Within DFT-PBEsol, HfSiSe (hafnium silicon selenide) (P4/nmm, No. 129) is found to have a formation energy from the elements of -1.09 eV/atom.

Within GAM, BaCaCu4O6 (Pmm2, No. 25) (remark: doubtful: it includes the strain energy of another functional's geometry) is found to have a formation energy from the elements of -1.02 eV/atom.

Within DFT-r2SCAN, ZrTi3C2Se2 (P3m1, No. 156) is found to have a formation energy from the elements of -1.27 eV/atom.

DyIrInGa4 (P4/mmm) was studied in DFT-PBEsol, where its formation energy from the elements equals -0.57 eV/atom.

Ca4Pd3PtZn2 (C2, No. 5) was studied in AM05 (remark: doubtful: it includes the strain energy of another functional's geometry), where its formation energy from the elements equals -0.66 eV/atom.

IrCoSi4 (R-3m, No. 166) was studied in SCAN (remark: doubtful: it includes the strain energy of another functional's geometry), where its formation energy from the elements equals -0.50 eV/atom.

Within DFT-r2SCAN, MnFe4Co4Ni (P4mm, No. 99) (remark: doubtful: it includes the strain energy of another functional's geometry) is found to have a formation energy from the elements of 0.08 eV/atom.

Ag2ZnSnSTe3 (Cm, No. 8) was studied in MACE-MPA-0 (machine-learned potential), where its formation energy from the elements equals -0.27 eV/atom.